First-principles data

Sb substituting for P (site 3 of 3) in Al4NP3 [R3m] (1 in 12) was studied in r2SCAN, where its substitution energy E_sub equals 2.24 eV. Hf₂FePtSb₂(110) [I4̄2d, No. 122] (film 4.4 angstroms in thickness) was studied in r2SCAN, where its IP equals 4.02 eV. A Mg substitutional on Mn in MnAl [Pm3̄m, No. 221] (on 1 of 16 sublattice sites) was studied in PBEsol (remark: doubtful), where its net spin magnetic moment per cell equals 26.75 μB. Within HISS, Nb₂Rh₃Zn(110) [P4/mmm, No. 123] (film 6.1 angstroms in thickness) is found to have a calculated VBM–CBM gap of 0.00 eV. Rb₂Li₂Zn₂TeS₃ [C2, No. 5] was studied in MACE-MPA-0 (machine-learned potential), where its bulk modulus K equals 23 GPa. Within LAK, MnSc₂FeO₆ [R3̄, No. 148] (remark: not the ground state; doubtful: it includes the strain energy of another functional's geometry) is found to have a ΔHf of -2.77 eV/atom. Within PET-OMat-S (machine-learned potential), a neutral Sr vacancy (site 1 of 3) in ordered Sr₀.₇₅Ca₀.₂₅Ag [P4/mmm, No. 123] (pure-element reservoirs, 32-atom supercell) is found to have a formation enthalpy of 1.18 eV. A Se substitutional on Ru in Ba₂LaRuO₆ [R3̄, No. 148] (on 1 of 4 sublattice sites) was studied in r2SCAN (remark: not the ground state), where its substitution energy E_sub equals 2.10 eV. Within PBEsol, a Fe substitutional on Mo in MoN [P3m1, No. 156] (on 1 of 18 sublattice sites) is found to have a substitution energy E_sub of 0.36 eV. Within vdW-DF2, neutral antisite Cu on the Al sublattice (5-fold site) in La₂CuZn₄Al₃ [P4̄m2, No. 115] (30 atoms per supercell) is found to have a DOS within ~0.4 eV of EF of 0.545 states/eV per atom. Si substituting for As in Ca2AlGeAs [P-1] (1 in 6) was studied in HSE06, where its substitution energy E_sub equals 2.74 eV. RhInBi [F4̄3m, No. 216] was studied in HSE12, where its DOS within ~0.2 eV of EF equals 0.328 states/eV per atom and its avg. Fermi velocity vF equals 9.772 10⁵ m/s. ordered Ta₀.₅Nb₂.₅Te₄ [Pm, No. 6] was studied in r2SCAN, where its ρ_calc equals 7.489 g/cm^3, its average nearest-neighbor distance ⟨dNN⟩ equals 2.804 Å, its a-axis length equals 10.79 Å, its cell length b equals 3.659 Å, its c-axis lattice parameter equals 10.80 Å and its cell angle beta (conventional cell) equals 120.0 deg. Within r2SCAN, a Pb substitutional on Ag in AgGaTe₂ [P4̄m2, No. 115] (on 1 of 8 sublattice sites) is found to have an a-axis length of 4.377 Å, a c-axis lattice parameter of 6.637 Å, a doped-site bond distance d_avg, averaged over the 4 nearest neighbours of 3.078 Å and a volume change per atom of 3.501 %. Within PBEsol, LaY₅Al₄(110) [P4/mmm, No. 123] (film 10.0 angstroms in thickness) is found to have a work function φ of 3.33 eV. Within r2SCAN, Hf3RhS6 [R-3] is found to have a ΔHf of -1.56 eV/atom.